Simulation summary

At the AM05 level, LuCoMnO<sub>4</sub> (space group R3m, rhombohedral) (remark: doubtful) shows a density of states within about 0.2 eV of the Fermi energy of 0.431 states/eV per atom and a spin polarization ratio near the Fermi energy of -81.68 %.
According to PBEsol, Cu3Au-type Pt<sub>3</sub>Zn has a density of states within about 0.2 eV of the Fermi energy of 0.850 states/eV per atom and a mean magnitude of the group velocity on the Fermi surface of 4.479 10⁵ m/s.
At the PBE level, BiNi (space group P6<sub>3</sub>/mmc, hexagonal) (lattice parameters set to BiPd values) shows a density of states within about 0.2 eV of the Fermi energy of 0.758 states/eV per atom, a mean magnitude of the group velocity on the Fermi surface of 5.368 10⁵ m/s, a highest spin magnetic moment among all atomic sites of 0.000 μ_B, an isotropically averaged Drude plasma energy of 5.431 eV, an in-plane Drude plasma frequency of 5.606 eV and a ħω_p,c of 5.063 eV.
According to LDA, ordered Zr<sub>0.5</sub>Ti<sub>0.5</sub>Si (space group Pmmn, orthorhombic) (at a pressure of 4 GPa) has a density of states within about 0.2 eV of the Fermi energy of 0.397 states/eV per atom.
According to PBEsol, HfZrTiN<sub>3</sub> (space group P3m1, trigonal) ((0001)-plane biaxial strain: +0.75%) has a density of states within about 0.2 eV of the Fermi energy of 0.345 states/eV per atom, an energy relative to the unstrained structure of 1.650 meV/atom and an average of the two in-plane principal stresses (tension taken as positive) of 3.470 GPa.
According to PBE+D3(BJ), VSnS<sub>3</sub>Se (space group P3m1, trigonal) (remark: doubtful: the average over energy may be far from the value at the Fermi level itself, and can even change the other way) has a density of states within about 0.2 eV of the Fermi energy of 0.260 states/eV per atom.
According to rSCAN, SrYIr<sub>4</sub>C<sub>4</sub> (space group F222, orthorhombic) has a density of states within about 0.2 eV of the Fermi energy of 0.421 states/eV per atom.
In the lab, Fe0.5Ni0.5 (alloy, Fm-3m) shows an ordered moment of 2.54 μB (single crystal, for Fe, 300 K, disordered, neutron scattering). At the PBEsol level, NiFe (space group Pm-3m, cubic) shows a density of states within about 0.2 eV of the Fermi energy of 1.632 states/eV per atom, a spin polarization ratio near the Fermi energy of -81.75 % and a highest spin magnetic moment among all atomic sites of 2.786 μ_B.
In experiments on RhFe (Pm-3m), the ordered moment is 3.2 μB (CsCl type, for Fe, antiferromagnetic phase, neutron diffraction). According to r2SCAN, CsCl-type RhFe has a density of states within about 0.2 eV of the Fermi energy of 0.791 states/eV per atom, a mean magnitude of the group velocity on the Fermi surface of 3.234 10⁵ m/s, a spin polarization ratio near the Fermi energy of -80.59 % and a highest spin magnetic moment among all atomic sites of 3.378 μ_B.
At the PBEsol level, Na3Sb (space group Pmm2) (at 2 GPa) (remark: doubtful) shows a density of states within about 0.2 eV of the Fermi energy of 0.200 states/eV per atom and a mean magnitude of the group velocity on the Fermi surface of 7.265 10⁵ m/s.
According to rev-vdW-DF2, ordered HgS<sub>0.5</sub>Se<sub>0.5</sub> (space group Amm2, orthorhombic) has a density of states within about 0.2 eV of the Fermi energy of 0.386 states/eV per atom and a mean magnitude of the group velocity on the Fermi surface of 6.284 10⁵ m/s.
According to LAK, PdPtNi2 (space group Cmmm) (on the lattice of FePtNi2) has a density of states within about 0.2 eV of the Fermi energy of 0.698 states/eV per atom, a mean magnitude of the group velocity on the Fermi surface of 4.188 10⁵ m/s, a spin polarization ratio near the Fermi energy of -55.83 % and a highest spin magnetic moment among all atomic sites of 0.949 μ_B.
According to PBE, VNiSi (space group F-43m) has a density of states within about 0.2 eV of the Fermi energy of 1.330 states/eV per atom, a mean magnitude of the group velocity on the Fermi surface of 1.344 10⁵ m/s, a spin polarization ratio near the Fermi energy of 83.84 % and a highest spin magnetic moment among all atomic sites of 0.789 μ_B.
According to PBE, PdAu (space group R-3m, rhombohedral) (remark: doubtful) has a density of states within about 0.2 eV of the Fermi energy of 0.678 states/eV per atom.
At the PBEsol level, Ir2GeSi2 (space group I4/mmm) shows a density of states within about 0.2 eV of the Fermi energy of 0.375 states/eV per atom.
According to r2SCAN, CrTiHfN<sub>3</sub> (space group I4mm, tetragonal) (applied [110]–[001] shear of +4.5%) has a density of states within about 0.2 eV of the Fermi energy of 0.359 states/eV per atom, a spin polarization ratio near the Fermi energy of 1.29 % and a highest spin magnetic moment among all atomic sites of 2.733 μ_B.
At the LDA level, Ni<sub>3</sub>PdGeSi<sub>3</sub> (space group Pm, monoclinic) (remark: doubtful: the k-mesh, or the interpolation on it, may be too coarse) shows a density of states within about 0.2 eV of the Fermi energy of 0.259 states/eV per atom.
According to RPBE, PtPdSi<sub>2</sub> (space group Pmn2<sub>1</sub>, orthorhombic) (applied [001]–[100] shear of +2.25%) has a density of states within about 0.2 eV of the Fermi energy of 0.234 states/eV per atom.
At the r²SCAN+rVV10 level, an isolated sheet of WVSe<sub>2</sub>Te<sub>2</sub> (uniaxial strain ε<sub>xx</sub> = +6%, x ∥ shortest lattice vector) shows a density of states within about 0.2 eV of the Fermi energy of 0.516 states/eV per atom.
According to WC, Pt<sub>3</sub>Al<sub>4</sub> (space group C2/m, monoclinic) has a density of states within about 0.2 eV of the Fermi energy of 0.387 states/eV per atom.
According to PBE, ZrGe<sub>2</sub> (space group Cmcm, orthorhombic) (uniaxially strained by +3.6% along [100]) has a density of states within about 0.2 eV of the Fermi energy of 0.271 states/eV per atom.
At the PW91 level, MoRu2Al (space group Fm-3m) (on the lattice of MoCo2Al) shows a density of states within about 0.2 eV of the Fermi energy of 0.594 states/eV per atom and a mean magnitude of the group velocity on the Fermi surface of 3.527 10⁵ m/s.
At the LDA level, Hf<sub>3</sub>VCN<sub>3</sub> (space group I4mm, tetragonal) (lattice parameters set to Hf<sub>3</sub>ZrCN<sub>3</sub> values) shows a density of states within about 0.2 eV of the Fermi energy of 0.477 states/eV per atom.
At the PBE level, rock-salt LaS (at a pressure of 1.5 GPa) shows a density of states within about 0.2 eV of the Fermi energy of 0.464 states/eV per atom and a mean magnitude of the group velocity on the Fermi surface of 8.601 10⁵ m/s.
According to PBEsol, ordered Ga<sub>0.4</sub>Al<sub>0.6</sub> (space group Immm, orthorhombic) has a density of states within about 0.2 eV of the Fermi energy of 0.388 states/eV per atom.
At the r2SCAN level, AlPN2 (space group P-6m2) (on the lattice of AlBN2) shows a density of states within about 0.2 eV of the Fermi energy of 0.301 states/eV per atom and a mean magnitude of the group velocity on the Fermi surface of 7.157 10⁵ m/s.
According to PBE, HfVRe (space group Imma, orthorhombic) (applied [001]–[100] shear of +4.5%) has a density of states within about 0.2 eV of the Fermi energy of 0.506 states/eV per atom.
At the LDA level, an isolated sheet of NbSSe shows a density of states within about 0.2 eV of the Fermi energy of 0.886 states/eV per atom.
At the PW91 level, an isolated sheet of IrRuCl<sub>6</sub> (uniaxial strain ε<sub>xx</sub> = +2%, x ∥ shortest lattice vector) shows a density of states within about 0.2 eV of the Fermi energy of 0.866 states/eV per atom, a spin polarization ratio near the Fermi energy of -92.79 % and a highest spin magnetic moment among all atomic sites of 0.681 μ_B.
At the PBE level, Ni<sub>6</sub>MgAlC<sub>2</sub> (space group P4/mmm, tetragonal) (at a pressure of 15 GPa) shows a density of states within about 0.2 eV of the Fermi energy of 0.512 states/eV per atom.
At the PBE+D3(BJ) level, TaNbS<sub>2</sub>Te<sub>2</sub> (space group P-6m2, hexagonal) ((0001)-plane biaxial strain: +1.5%) shows a density of states within about 0.2 eV of the Fermi energy of 0.849 states/eV per atom, an energy relative to the unstrained structure of 4.821 meV/atom and an average of the two in-plane principal stresses (tension taken as positive) of 2.650 GPa.
At the PBE level, InSbO2S2 (space group Cmmm) (remark: doubtful) shows a density of states within about 0.2 eV of the Fermi energy of 0.047 states/eV per atom.